DFT results

formula & space group & system & functional & formation energy at the VBM for charge state +1 [eV] & formation energy at the VBM for charge state 0 [eV] & formation energy at the VBM for charge state -1 [eV] \\
\hline
AgGeInTe$_4$ & No. 82 & point defect Ge$_{In}$, in the growth that favours it most & r2SCAN+rVV10 with HSE06 band edges & -0.36 & 0.41 & 1.25 \\
O$_9$S$_2$Zn$_3$ & No. 11 & point defect Cu$_{Zn}$, site 2a at 0 0 0, in the growth that favours it most & r2SCAN with HSE06 band edges & -0.69 & 0.21 & 3.87 \\